First-principles data

C7H14O6P2 [C2/c] by r2SCAN+rVV10 shifted to the HSE06 gap => direct absorption onset at α = 1 μm⁻¹ 7.70 eV, calculated onset energy in excess of the band gap Eg 0.21 eV, direct absorption onset at α = 10 μm⁻¹ 8.60 eV, optical absorption coefficient for vertical transitions at a wavelength of 589 nm 0.00 per μm, ideal solar cell efficiency η (thickness L = 0.5 μm, direct absorption) 0.0 %
ZrAl2Si [I-4m2] by r2SCAN => NN Al–Si separation 2.76 angstrom, NN Zr–Al separation 2.76 angstrom
C11H11ClN2O3 [P-1] by r2SCAN+rVV10 => C45 0.8 GPa, C46 -2.4 GPa, C56 1.1 GPa
Y8AuSe4S3 [R-3m] by r2SCAN => bulk modulus B 81 GPa
SrIn2Sn2 [P-3m1] by r2SCAN => rigidity modulus 7.3 GPa, Young's modulus 20.6 GPa, Poisson's ratio 0.41, ρ_calc 5.82 g/cc, bulk modulus B 37.5 GPa, A^U 12
Ca4SbS2 [Cmcm] by r2SCAN+rVV10 => mean Bader effective charge QB of Ca 1.40 e, mean Bader effective charge QB of Sb -2.08 e, mean Bader effective charge QB of S -1.58 e
ScMgPt2Al2 [P-3m1] by r2SCAN => ε2^inter(3 eV) 9.7, ε2^inter(5 eV) 7.6
CsHgAuSe2 [Cmme] by r2SCAN+rVV10 => VB1–VB2 splitting 0.15 eV